Calculated properties

compound; space group; method; bulk modulus [GPa]
Ti2Ni2Pd; C2/m; DFT-PBEsol; 177
ordered BaAl1.5Ga0.5Te4; P-42m; HISS; 24
AgAl3; Cmcm; PET-OMAD-S (machine-learned potential); 89
SrNa2SiSSe3; Cm; MACE-MPA-0 (machine-learned potential); 27